First-principles data

At the r2SCAN level, YIn2CrS6 (R3) shows an effective mass of electrons in the (001) plane of 2.2 m0 and an electron effective mass along c of 2.3 m0.
At the r2SCAN level, LiLa5Si4ON10 (No. 1) shows an effective mass mn* for electrons 9° away from [101] of 0.82 m0, an effective mass mn* for electrons 18° away from [11−1] of 2.2 m0 and an electron effective mass at 26° from the normal to the ac plane of 3.7 m0.
At the r2SCAN+U+rVV10 level, TlMgMnCl5 (No. 15) shows an effective mass mn* for electrons 8° away from [101] of 1.0 m0, an effective mass mn* for electrons 12° away from [10−1] of 2.1 m0 and a me* along b of 5.8 m0.
At the r2SCAN+U level, RbKCoO3 (No. 11) shows a me* along b of 0.96 m0 and an effective electron mass at 7° to the c direction of 24 m0.
At the r2SCAN level, AgPdF3 (No. 11) shows an effective mass mn* for electrons 8° away from [10−1] of 1.3 m0, a me* along b of 1.6 m0 and an effective mass mn* for electrons 14° away from [101] of 5.1 m0.
According to r2SCAN+rVV10, Cs2CdSnTe4 (No. 121) has an effective mass of electrons in the (001) plane of 0.40 m0 and an electron effective mass along c of 0.48 m0.
At the r2SCAN level, PdRhGeO6 (P42nm) shows an effective mass of electrons in the (001) plane of 5.1 m0 and an electron effective mass along c of 9.3 m0.
At the r2SCAN level, RaNiIO6 (No. 149) shows an effective mass of electrons in the (001) plane of 2.5 m0 and an electron effective mass along c of 5.8 m0.
At the r2SCAN+rVV10 level, YPSe4 (P-1) shows an effective mass mn* for electrons 11° away from [110] of 0.54 m0, an effective mass mn* for electrons 20° away from [1−10] of 0.67 m0 and an effective electron mass at 18° to the c direction of 2.6 m0.
According to r2SCAN+rVV10, Cs2Tm2HfS6 (C2/m) has a me* along b of 0.35 m0, an effective mass mn* for electrons 18° away from [101] of 0.77 m0 and an effective mass mn* for electrons 5° away from [10−1] of 1.6 m0.
At the r2SCAN level, Sr4GaRuO8 (No. 65) shows a me* along a of 5.8 m0, an electron effective mass along c of 6.7 m0 and a me* along b of 8.5 m0.
According to r2SCAN, Cs2CaH4 (No. 139) has an effective mass of electrons in the (001) plane of 0.48 m0 and an electron effective mass along c of 15 m0.
At the r2SCAN+rVV10 level, C12H10N4O2 (No. 15) shows an effective mass mn* for electrons 6° away from [101] of 2.5 m0, an effective mass mn* for electrons 27° away from [10−1] of 6.2 m0 and a me* along b of 26 m0.
At the r2SCAN level, Ca3MgSi2O8 (P21/c) shows a me* along a of 0.46 m0, a me* along b of 0.48 m0 and an electron effective mass along c of 0.54 m0.
At the r2SCAN+rVV10 level, Tl3Ce3ZrSe8 (No. 166) shows an effective mass of electrons in the (001) plane of 0.73 m0 and an electron effective mass along c of 6.0 m0.
According to r2SCAN+rVV10, ZnIn3AsSe4 (No. 1) has an effective mass mn* for electrons 5° away from [1−10] of 0.12 m0 and a me* perpendicular to that axis of 0.13 m0.
According to r2SCAN, ordered RbIn0.5Ga0.5F3 (No. 148) has an effective mass of electrons in the (001) plane of 0.78 m0 and an electron effective mass along c of 1.8 m0.
At the r2SCAN+rVV10 level, C14H18O3 (No. 4) shows a me* along b of 5.1 m0, an effective mass of electrons at an angle of 6° to the normal of the (100) plane of 14 m0 and an effective electron mass at 6° to the c direction of 39 m0.
At the r2SCAN+rVV10 level, K3Ce2ScSe6 (No. 12) shows a me* along b of 1.1 m0, an effective mass mn* for electrons 15° away from [101] of 1.1 m0 and an effective mass mn* for electrons 11° away from [10−1] of 1.3 m0.
According to r2SCAN, Cs2U2W2O13 (No. 2) has a me* along [01−1] of 1.2 m0 and an effective mass mn* for electrons 4° away from [011] of 2.1 m0.
According to r2SCAN, MgGaRhO4 (No. 91) has an effective mass of electrons in the (001) plane of 0.79 m0 and an electron effective mass along c of 19 m0.
At the r2SCAN+rVV10 level, KCa2YBr8 (No. 10) shows a me* (17° from c*) of 2.2 m0, an electron mass 17° off the a-axis of 10 m0 and a me* along b of 11 m0.
At the r2SCAN level, Ra2PdH6 (Cmce) shows an electron effective mass along c of 0.37 m0, a me* along b of 0.55 m0 and a me* along a of 0.78 m0.
According to r2SCAN+rVV10, C30H28B2N2O4 (No. 2) has an effective mass mn* for electrons 18° away from [1−1−1] of 3.2 m0, an effective mass mn* for electrons 7° away from [111] of 8.5 m0 and an effective mass mn* for electrons 7° away from [01−1] of 30 m0.
According to r2SCAN+rVV10, CaLaAuSe3 (No. 63) has a me* along b of 0.30 m0, a me* along a of 0.31 m0 and an electron effective mass along c of 0.38 m0.
According to r2SCAN, RbPdCr2O8 (No. 147) has an effective mass of electrons in the (001) plane of 2.6 m0.
According to r2SCAN+U+rVV10, FeOBr (No. 59) has a me* along a of 0.89 m0.
At the r2SCAN+rVV10 level, C13H9BrN2O2 (P21) shows a me* along b of 5.1 m0, an electron mass 6° off the a-axis of 8.5 m0 and a me* (6° from c*) of 23 m0.
At the r2SCAN+rVV10 level, ErI2Br (No. 12) shows an electron mass 10° off the a-axis of 0.78 m0, a me* along b of 1.1 m0 and a me* (10° from c*) of 1.7 m0.
At the r2SCAN+rVV10 level, KCeMnTe3 (No. 63) shows an electron effective mass along c of 12 m0.
According to r2SCAN+U+rVV10, Cs2LiMoCl6 (No. 166) has an effective mass of electrons in the (001) plane of 2.3 m0.
At the r2SCAN+U level, FrVMo2O8 (No. 164) shows an effective mass of electrons in the (001) plane of 9.9 m0.